DFT results

Cd4O3S (space group I-42m), at 12 GPa
functional: DFT-r2SCAN
lowest optical phonon frequency at Γ (imaginary shown as negative): 77.77 1/cm

orthorhombic In₆PSb₅ (space group #21)
functional: DFT-r2SCAN
lowest optical phonon frequency at Γ (imaginary shown as negative): 40.40 1/cm

tetragonal In₂B₃N₅ (space group #119), at 2 GPa
functional: DFT-HSE06
lowest optical phonon frequency at Γ (imaginary shown as negative): 43.54 1/cm

tetragonal ordered Si₀.₁₂₅Ge₀.₈₇₅ (space group #115)
functional: Tersoff (force field)
lowest optical phonon frequency at Γ (imaginary shown as negative): 100.3 1/cm

TiCrSn2O8 (space group Immm)
functional: PET-OMat-S (machine-learned potential)
lowest optical phonon frequency at Γ (imaginary shown as negative): -108.2 1/cm

Ca4SeTe3 (space group Cmmm), -1.5% uniaxial strain along [010]
functional: DFT-r2SCAN
lowest optical phonon frequency at Γ (imaginary shown as negative): 62.61 1/cm
average electronic part of the relative permittivity: 5.755
orientationally averaged refractive index in the long-wavelength limit: 2.399

Rb2CdF2Br2 (space group I4/mmm), on the lattice of Rb2CdF2Cl2
functional: DFT-PBEsol
lowest optical phonon frequency at Γ (imaginary shown as negative): 45.50 1/cm
average electronic part of the relative permittivity: 3.079
orientationally averaged refractive index in the long-wavelength limit: 1.755
birefringence n∥ − n⊥ relative to the optic axis: 0.099

monoclinic ZrSeTe (space group #12)
functional: rVV10
lowest optical phonon frequency at Γ (imaginary shown as negative): 62.23 1/cm

orthorhombic PNO₂F₆ (space group #65), at 2 GPa
functional: PBEsol+D3
remark: doubtful: it relaxed to a cell whose proportions differ from the given one's by over 8%
lowest optical phonon frequency at Γ (imaginary shown as negative): 42.42 1/cm

SrCdF4 (space group I41/a)
functional: DFT-HSE06
lowest optical phonon frequency at Γ (imaginary shown as negative): 48.89 1/cm

Zn4OTe3 (space group P-43m)
functional: DFT-PBEsol
lowest optical phonon frequency at Γ (imaginary shown as negative): 58.49 1/cm

hexagonal Ag₅Sr (space group #191), +3% biaxial strain parallel to (112̄0), zero out-of-plane strain
functional: DFT-r2SCAN
lowest optical phonon frequency at Γ (imaginary shown as negative): 41.89 1/cm

monoclinic ordered Mg₀.₅Cd₀.₂₅Zn₀.₂₅O (space group #8)
functional: MACE-MPA-0+D3(BJ) (machine-learned potential)
lowest optical phonon frequency at Γ (imaginary shown as negative): 67.34 1/cm

tetragonal ZnPt₂MgBa (space group #119)
functional: DFT-HSE06
lowest optical phonon frequency at Γ (imaginary shown as negative): 77.90 1/cm

orthorhombic MgCa₄Te₅ (space group #71), (001)-plane biaxial strain: +2%
functional: DFT-r2SCAN
lowest optical phonon frequency at Γ (imaginary shown as negative): -80.76 1/cm
average electronic part of the relative permittivity: 6.129
orientationally averaged refractive index in the long-wavelength limit: 2.476

Hf2WPd (space group P4/mmm), +3% uniaxial strain along [110]
functional: PET-OMat-S (machine-learned potential)
lowest optical phonon frequency at Γ (imaginary shown as negative): 79.53 1/cm

tetragonal ZnLiKSe₂ (space group #119)
functional: DFT-PBEsol
lowest optical phonon frequency at Γ (imaginary shown as negative): 77.47 1/cm
average electronic part of the relative permittivity: 5.313
average lattice thermal conductivity at 300 K: 2.080 W m⁻¹ K⁻¹
lattice thermal conductivity perpendicular to the c axis at 300 K: 2.657 W m⁻¹ K⁻¹
c-axis lattice thermal conductivity at 300 K: 0.925 W m⁻¹ K⁻¹
lattice thermal conductivity (κxx + κyy + κzz)/3 at 300 K with one isotope per element: 2.135 W m⁻¹ K⁻¹

orthorhombic Pb₃Rh₅ (space group #65)
functional: DFT-PBEsol
lowest optical phonon frequency at Γ (imaginary shown as negative): 66.05 1/cm

CrMn2Ni (space group P4/mmm), +1.5% uniaxial strain along [100], other dimensions held
functional: PET-OMat-S (machine-learned potential)
lowest optical phonon frequency at Γ (imaginary shown as negative): 159.2 1/cm

Al3B2As5 (space group R3m)
functional: DFT-PBEsol
lowest optical phonon frequency at Γ (imaginary shown as negative): 49.71 1/cm
average lattice thermal conductivity at 300 K: 31.41 W m⁻¹ K⁻¹
lattice thermal conductivity perpendicular to the c axis at 300 K: 36.78 W m⁻¹ K⁻¹
lattice thermal conductivity (κxx + κyy + κzz)/3 at 300 K with one isotope per element: 31.67 W m⁻¹ K⁻¹

monoclinic ordered Mg₀.₂₅Hg₀.₂₅Zn₀.₂₅Cd₀.₂₅Te (space group #8), -3% biaxial strain parallel to (010), zero out-of-plane strain
functional: DFT-PBEsol
lowest optical phonon frequency at Γ (imaginary shown as negative): 17.33 1/cm

tetragonal RhIr₂V (space group #123), +2% biaxial strain parallel to (110), zero out-of-plane strain
functional: BEEF-vdW
lowest optical phonon frequency at Γ (imaginary shown as negative): 74.78 1/cm

Ga3AlN2As2 (space group Cm)
functional: DFT-PBEsol
lowest optical phonon frequency at Γ (imaginary shown as negative): 52.22 1/cm

monoclinic Pb₆S₅ (space group #12)
functional: DFT-HSE06
lowest optical phonon frequency at Γ (imaginary shown as negative): -61.49 1/cm